DFT results

regular near-interfacial C-C bond in SiO2-on-4H-SiC model 4 (polar basal planes), 1.1 Å into the 4H-SiC from interface 1, the Si face, (0001), of 4H-SiC against SiO2, total charge 0, reaction: C-C + H2S → C-SH + H-C; HISS (remark: one path at one site in one model; an end point may not be fully relaxed; more than one step, with one saddle converged; not checked against measurements); forward barrier height: 3.39 eV